Calculated properties

* Q³ α-cristobalite SiO$_2$(101) surface (4.9 SiOH nm⁻²), band of the rock of CH3 bonded to N (the 3rd highest in wavenumber of 3 such; 2 modes per cell) at the reacting site after the step O-Hf(C5H5)(NMe2)2* → O-HfH(C5H5)(NMe2)* + MeN=CH2 (earlier: HfCp(NMe2)3 binds at O-H and loses NMe2 as HNMe2), computational cell 1.6 nm² in area: r²SCAN+rVV10 (remark: such values missed their lab check in r2SCAN+rVV10; the product may have lower forms) min. harmonic freq. in the band 1079 cm-1, max. harmonic freq. in the band 1093 cm-1
* bare silicon (001) surface with a 2×1 reconstruction, band of the bend of SiH bonded to three Si (2 modes per cell) at the reacting site after the step SiH4(g) → SiH3* + H* (at neighbouring atoms of two dimers in one row (bare Si and bare Ge)), computational cell 2.4 nm² in area: r²SCAN+rVV10 (remark: the product may have lower forms) min. harmonic freq. in the band 617 cm-1, max. harmonic freq. in the band 631 cm-1
* hydroxylated monoclinic HfO$_2$($\bar{1}$11) with terminal and bridging OH densities of 2.3 and 2.3 nm⁻² respectively, band of the symmetric C-H stretch of CH3 bonded to N (2 modes per cell) at the reacting site after the step O-H* + SiMe2(NMe2)2 → O-SiMe2(NMe2)* + HNMe2, computational cell 1.3 nm² in area: r²SCAN+rVV10 (remark: such values missed their lab check in r2SCAN+rVV10; the product may have lower forms) min. harmonic freq. in the band 2982 cm-1, max. harmonic freq. in the band 3000 cm-1, ω$_{harm}$ for an E-field along the surface normal 2990 cm-1, infrared absorption wavenumber (harmonic approx., in-plane field) 2998 cm-1
* hydroxylated α-Al2O3(0001), with 15.3 bridging OH per nm², band of the rock of CH3 bonded to O (2 modes per cell) at the reacting site after the step O-H* + Hf(MeCp)2Me(OMe) → O-Hf(MeCp)2(OMe)* + CH4, 1.4 nm² cell: r²SCAN+rVV10 (remark: such values missed their lab check in r2SCAN+rVV10; the product may have lower forms) min. harmonic freq. in the band 1171 cm-1, max. harmonic freq. in the band 1178 cm-1
* (0001) surface of β-Si$_3$N$_4$ bearing 6.0 NH$_2$ and 6.0 NH per square nanometer, band of the antisymmetric deformation of CH3 bonded to Si (6 modes per cell) at the reacting site after the step N-H* + SiMe3Cl → N-SiMe3* + HCl, computational cell 1.5 nm² in area: r²SCAN+rVV10 (remark: such values missed their lab check in r2SCAN+rVV10; the product may have lower forms) min. harmonic freq. in the band 1432 cm-1, max. harmonic freq. in the band 1461 cm-1, ω$_{harm}$ for an E-field along the surface normal 1457 cm-1, infrared absorption wavenumber (harmonic approx., in-plane field) 1446 cm-1
* (2×1)-reconstructed Ge(100) surface with each dimer capped by one OH and one H and all OH on the same side of the row, band of the symmetric C-H stretch of CH3 bonded to Si (3 modes per cell) at the reacting site after the step O-H* + SiMe3(NMe2) → O-SiMe3* + HNMe2, computational cell 1.3 nm² in area: r²SCAN+rVV10 (remark: the product may have lower forms) min. harmonic freq. in the band 3007 cm-1, max. harmonic freq. in the band 3013 cm-1
* AlN(10$\bar{1}$0) fully covered with Al–NH$_2$ and N–H groups (one adsorbate per top-layer Al or N), band of the symmetric N-H stretch of weakly hydrogen-bonded NH2 bonded to Al (4 modes per cell) at the reacting site after the step N-H* + MoO2Cl2 → N-MoO2Cl* + HCl, computational cell 0.9 nm² in area: r²SCAN+rVV10 (remark: the product may have lower forms) min. harmonic freq. in the band 3433 cm-1, max. harmonic freq. in the band 3471 cm-1, ω$_{harm}$ for an E-field along the surface normal 3455 cm-1, infrared absorption wavenumber (harmonic approx., in-plane field) 3439 cm-1
* hydroxylated rutile SnO2(110), with 4.7 terminal OH and 4.7 bridging OH per nm², band of the torsion of OH bonded to Sn (3 modes per cell), computational cell 1.3 nm² in area: r²SCAN+rVV10 (remark: such values missed their lab check in r2SCAN+rVV10) min. harmonic freq. in the band 561 cm-1, max. harmonic freq. in the band 575 cm-1